Calculations on monoclinic Sc8Se3S4 (space group No. 12) with r²SCAN+rVV10 (remark: 66% if the elements aren't told apart) yield a Wulff area ratio A_{hkl}/A_total for the dominant form of 33 %.
With HSE06+D3, we obtain for triclinic bismuth triazide (space group No. 2) a formation enthalpy of 0.6 eV/atom.
Calculations on the (1 1 1) surface plane of cubic CdRh2Sc (space group No. 225) with r2SCAN meta-GGA yield a surface formation energy of 1.9 J/m2.
Calculations on the (31-1) surface of CaGa4O7 (space group C2/c) with r2SCAN meta-GGA (remark: with the H2O split) yield an adsorption energy for H2O bound to a cationic metal or metalloid centre of -1.52 eV and a H2O adsorption energy minus NH3 adsorption energy on a metal/metalloid cation of -0.02 eV.